First-principles data

| Compound | Case | Functional | Remark | Transition level above valence band of In0.5Ga0.5As (+3/+1) [eV] | Transition level below conduction band of In0.5Ga0.5As (+3/+1) [eV] | Transition level above valence band of amorphous Al2O3 (+3/+1) [eV] | Transition level below conduction band of amorphous Al2O3 (+3/+1) [eV] | Transition level above valence band of In0.5Ga0.5As (+1/-2) [eV] | Transition level below conduction band of In0.5Ga0.5As (+1/-2) [eV] |
|---|---|---|---|---|---|---|---|---|---|
| an In vacancy near the interface of Al2O3 on In0.5Ga0.5As(110) | 7.0 Å into the In0.5Ga0.5As from interface 2, the lower (110) face of In0.5Ga0.5As against Al2O3, at a site bonded to 4 As | HSE06 | one site in one model; the defect moves or rebonds away from this site; this method missed its lab check | 0.05 | 0.47 | 3.40 | 2.04 | 0.47 | 0.05 |